Calculated properties

compound & symmetry & case & functional & remark & result \\
\hline
TaSi2 & P6222 & Ca on Ta's site & DFT (r2SCAN) & not checked against measurements & solution energy of Ca relative to bulk Ca and bulk Ta 3.02 eV \\
Pd2Si & P-62m & B trapped at a vacancy of Si, the lowest of the inequivalent Si sites, B next to 9 Pd, including the vacancy's formation, B taken from α-rhombohedral B, removed Si referred to the pure element & PBEsol on rescaled r2SCAN geometries & not checked against measurements & solution energy without ZPE correction 1.78 eV \\
titanium diboride & P6/mmm, #191 & Bi substituting for Ti, rich limits from the elemental reference phases or the onset of spontaneous vacancy formation, neglecting secondary compound phases & DFT (r2SCAN) & not checked against measurements; may not be converged with the cell's size & heat of solution of bulk bismuth at the Ti-rich limit 11.11 eV; heat of solution of bulk bismuth at the B-rich limit 7.75 eV \\
interstitial iridium impurity in amorphous hydrogenated carbon (a-C:H, 36% H) & - & charge 0 e, most stable site in each amorphous cell, cell-averaged & DFT (r2SCAN) & not checked against measurements; the glass is a bond-switching model; charge or spin leaves the guest in some cells & solution energy referenced to bulk Ir 1.97 eV; E_sol (ref. free Ir atom) -5.13 eV \\
nickel monosilicide & Pnma, #62 & Bi substituting for Si, rich limits from the elemental reference phases or the onset of spontaneous vacancy formation, neglecting secondary compound phases & RPBE on r2SCAN geometries & not checked against measurements & heat of solution of bulk bismuth at the Ni-rich limit 1.84 eV; heat of solution of bulk bismuth at the Si-rich limit 2.77 eV \\
amorphous phase of TiSi2O6 & - & one triplet O2 molecule, lowest-energy interstitial site of one cell, centre 2.61 Å from the nearest pristine host atom, shortest contact with the host O···Ti 2.57 Å & r2SCAN on r2SCAN+rVV10 geometries & not checked against measurements; a learned potential made the glass; the search can miss sites where the gas takes an electron or reacts & energy of solution from the gas phase (negative if energetically favourable) 0.01 eV \\
an extra Ti atom in amorphous SiO2 & - & charge +3, Fermi level at mid-gap, mean over cells' lowest sites & r2SCAN+rVV10 on r2SCAN geometries & not checked against measurements; a learned potential made the glass & solution energy referenced to bulk Ti 3.36 eV; E_sol (ref. free Ti atom) -1.52 eV \\
amorphous phase of Na2Si2O5 & - & one H2 molecule, lowest-energy interstitial site of one cell, centre 2.83 Å from the nearest pristine host atom, shortest contact with the host H···O 2.53 Å & r2SCAN+rVV10 & not checked against measurements; a learned potential made the glass & energy of solution from the gas phase (negative if energetically favourable) -0.18 eV; ZPE term in the dissolution energy 0.08 eV \\